Calculated properties

crystal & theory & result \\
\hline
I4/mmm Pt2Si(101) on C2/m AlNbO4(001), fit 2 & r2SCAN+rVV10 & d$_{min}$ (film–substrate) 2.34 angstrom; interface dipole Δ 0.541 eV \\
Fm-3m Pd(111) on P63/mmc Al5C3N(0001), fit 2 & r2SCAN+rVV10 & d$_{min}$ (film–substrate) 2.36 angstrom; interface dipole Δ 1.57 eV \\
LaZn$_{5}$(10$\bar{1}$0) (P6/mmm)/CaTiO$_{3}$(010) (Pnma) & r2SCAN+rVV10 & d$_{min}$ (film–substrate) 2.14 angstrom; interface dipole Δ -0.762 eV \\
MoSi$_{2}$(001) (I4/mmm)/HfSi$_{2}$(010) (Cmcm) & r2SCAN+rVV10 & d$_{min}$ (film–substrate) 2.49 angstrom \\